DFT results

compound; case; theory; energy of the second-lowest electron configuration found relative to the lowest at r = 1.3 Å [eV]; energy of the second-lowest electron configuration found relative to the lowest at r = 1.4 Å [eV]; energy of the second-lowest electron configuration found relative to the lowest at r = 1.5 Å [eV]; energy of the second-lowest electron configuration found relative to the lowest at r = 1.6 Å [eV]; energy of the second-lowest electron configuration found relative to the lowest at r = 1.8 Å [eV]; energy of the second-lowest electron configuration found relative to the lowest at r = 2 Å [eV]
an isolated pair of neutral Lu and Au atoms; lowest electronic state found; scalar-relativistic r2SCAN; 0.17; 0.17; 0.28; 0.02; 0.53; 0.91